Computed values

Q: What does r²SCAN on HSE06 geometries give for N on O's site next to a vacancy of Y in cubic Y2O3 (Ia-3) (charge -1, spin 1/2, on the Y site with 6 O at a mean 2.28 Å, about C1 symmetry, nucleus: Y with 5 O at 2.21 to 2.34 Å and 1 N at 2.55 Å, 2.55 Å from the atom with the most spin) (remark: this charge is never the stable one; the isotropic part lacks core polarization)?
A: The A$_{iso}$(⁸⁹Y) is 6.96 MHz and the ⁸⁹Y dipolar hyperfine coupling constant T (A∥ = A$_{iso}$ + 2T) is -0.45 MHz.

Q: What does r²SCAN on HSE06 geometries give for the yttrium–yttrium complex (Y$_\text{Al}$–Y$_\text{Al}$) in alpha-alumina (charge -1, spin 1/2, about C1 symmetry, nucleus: Y with 7 O at 2.09 to 3.02 Å, part of the defect, 3.25 Å from the atom with the most spin) (remark: hardly checked against measurements for such a metal; the orbital term is left out, and may be large; the isotropic part lacks core polarization)?
A: The A$_{iso}$(⁸⁹Y) is -21.4 MHz and the ⁸⁹Y dipolar hyperfine coupling constant T (A∥ = A$_{iso}$ + 2T) is -3.01 MHz.

Task: estimate the r²SCAN on HSE06 geometries result for the yttrium–yttrium complex (Y$_\text{Hf}$–Y$_\text{Zr}$) in ordered Hf$_{0.5}$Zr$_{0.5}$O$_{2}$ (Pc) (polar orthorhombic phase, Hf and Zr in alternate (001) planes, charge -1, spin 1/2, about C1 symmetry, nucleus: Y with 7 O at 2.20 to 2.34 Å, part of the defect, 3.9 Å from the atom with the most spin) (remark: this charge is never the stable one; the isotropic part lacks core polarization).
Answer: A$_{iso}$(⁸⁹Y) 0.76 MHz and ⁸⁹Y dipolar hyperfine coupling constant T (A∥ = A$_{iso}$ + 2T) -0.04 MHz